First-principles data

With TM, we obtain for the TaNiGe (001) surface (Pnma, #62) (14.2 Å film) a work function of 4.33 eV. With GGA-PBEsol, we obtain for YNbO4 (I4_1/amd, #141) a hole mass (harmonic mean over directions) of 1.493 m_e. With r2SCAN+rVV10, we obtain for Ir-site Co (CoIr) (site 1 of 3) in La2TiIr4Ge3 (C222, #21) (1 in 12) a substitution energy of 1.00 eV. With MS-B86bl, we obtain for a neutral Ag antisite on the Y site (AgY) (site 2 of 2) in Y3Pd12Ag (P4/mmm, #123) (32-atom cell, from the pure elements) (remark: doubtful: it includes the strain energy of another functional's geometry) a formation energy of 3.47 eV. With HSE, we obtain for S substituting for O (site 2 of 6) in MgScTaO5 (Amm2) (1 in 30) a computed widest gap near the Fermi level of 4.793 eV and a computed gap between filled and empty levels of 4.793 eV. With r²SCAN, we obtain for the neutral H interstitial (H_i) in CsNa2Bi (R-3m, #166) (32-atom cell) a largest shift of a host atom of 1.023 Å. Calculations on neutral interstitial Ca (Ca_i) in Ca2ZrSnN4 (P2/m, #10) (32-atom cell) with r²SCAN yield a largest shift of a host atom of 0.613 Å. Calculations on MnCuSn2S6 (Pm, #6) with vdW-DF yield a computed band gap of 0.00 eV. With r²SCAN, we obtain for W-site Li (LiW) (6-fold site) in W2As3 (C2/m, #12) (1 in 12) a density of states within about 0.4 eV of the Fermi level of 0.337 states/eV per atom. Calculations on the YSc4Pd5 (110) surface (P4/mmm, #123) (9.4 Å film) with GGA-PBEsol yield a surface energy of 1.25 J/m². Calculations on Pd-site Co (CoPd) (site 1 of 4) in MnPd9Ag2 (P4/mmm, #123) (1 in 18) with r²SCAN yield a lattice constant a of 3.925 Å, a lattice constant c of 11.78 Å, a mean distance from the doped site to its 12 nearest neighbours of 2.710 Å and a change in volume per atom of -0.760 %. Calculations on RuNiCu (P3m1, #156) with r2SCAN-L yield a density of states within about 0.4 eV of the Fermi level of 1.204 states/eV per atom.